DFT results

rhombohedral Co1 F6 Pt1 (space group No. 148) was studied in DFT-r2SCAN, where its G equals 28 GPa and its Young's modulus E equals 70 GPa.